Ag2GaAl2C (P-3, no. 147) / r²SCAN / formation energy: 0.04 eV/atom
Cu6Ga2Al (P-62m, no. 189), (11-21) surface / PBEsol / surface energy: 1.22 J/m2
YMgB5O10 (P2_1/c, no. 14), hydrogen interstitial / r²SCAN / binding energy of one added H atom: -2.74 eV / volume that one added H atom takes up: 1.8 Å³ / change of the cell's net moment with one H atom added: 1 μB
ZnBeSe2 (Pmn21) / HSEsol / volume: 19.4 Å³/atom
LiNiSn (Pmmn, no. 59), (001) surface, spin polarization neglected / r²SCAN / surface energy: 0.72 J/m2
YbFe2Ge2 (I4/mmm, no. 139) / r²SCAN / net magnetic moment: 1.11 μB/atom
MgCrN2 (C2/c, no. 15) / r²SCAN / formation energy: -0.75 eV/atom
CoTa2F12·2H2O (P-1, no. 2) / r2SCAN+rVV10 / net magnetic moment: 0.00 μB/atom
Ca3Pr22C8Br40 (P-1, no. 2) / r2SCAN+rVV10 / volume: 29.9 Å³/atom
P15S2 (P2_1/c, no. 14) / r2SCAN+rVV10 / exfoliation energy: 19.2 meV/Å²
ThHfO4 (P2/c, no. 13) / r2SCAN+rVV10 / volume: 13.4 Å³/atom
CsZr3InSb4 (P6/mmm, no. 191) / r2SCAN+rVV10 / density: 6.34 g/cm³ / cohesive energy: 4.10 eV/atom / states at Fermi level: 0.263 per eV per atom
calcite-type InBO3 / QSGW with the vertex / band gap by QSGW with the vertex: 6.47 eV / least direct gap by QSGW with the vertex: 6.99 eV; vs experiment: band gap = 5.3 eV (calcite type, powder)
MgPtZn (Imma), (101) surface, slab: large / RPBE / adsorption energy of C by RPBE: 3.67 eV
Ca3MoO6 (P2_1/c, no. 14) / r2SCAN+rVV10 / bulk modulus: 134 GPa
LaRu2Ge2 (I4/mmm, no. 139) / PBEsol / net magnetic moment: 0.00 μB/atom
TaO(AsO4) (Pnma) / r²SCAN / density: 5.81 g/cm³ / energy above competing phases: 10 meV/atom / cohesive energy: 5.75 eV/atom
Li2Pt6Ru3IrO12 (P312, no. 149) / r²SCAN / density: 11.68 g/cm³ / energy above competing phases: 52 meV/atom / cohesive energy: 5.00 eV/atom / states at Fermi level: 0.32 per eV per atom
CoAu3Sb8 (R-3) / r²SCAN / bulk modulus: 88 GPa
TiV2MoO10 (Pc) / r2SCAN+rVV10 / net magnetic moment: 0.00 μB/atom
Ta2N3 (P-3m1, no. 164) / r²SCAN / density: 10.90 g/cm³ / energy above competing phases: 317 meV/atom / cohesive energy: 7.03 eV/atom / states at Fermi level: 0.48 per eV per atom
Mn2NiPd5 (Cmmm, no. 65), (100) surface / r²SCAN / surface energy: 1.71 J/m2
Sc2TeS2 (Immm, no. 71) / HSEsol / formation energy: -1.92 eV/atom
K4ZnO3 (P-1, no. 2) / r²SCAN / bulk modulus: 30 GPa
TlAgMgHgSe4 (I-4, no. 82), (101) surface / r²SCAN / surface energy: 0.36 J/m2
Co3Ge2 (Pnma) / r²SCAN / volume: 12.6 Å³/atom
MgAl2O4 (Cmm2) / HSE06 / calculated band gap: 6.77 eV
MgIn4Te4 (R-3m) / r2SCAN+rVV10 / formation energy: -0.44 eV/atom
NiTcAsO7 (P-3, no. 147) / r2SCAN+U+rVV10 / volume: 11.8 Å³/atom
K2Zn2ZrS5 (Cmcm) / HSE06 / calculated least direct gap: 1.59 eV / calculated band gap with spin-orbit coupling: 1.56 eV
Mg3CdSc8Se16 (P-4m2, no. 115) / r2SCAN+rVV10 / shear modulus: 22 GPa / Young's modulus: 60 GPa
YNi (Cmcm, no. 63) / r²SCAN / calculated band gap: 0.00 eV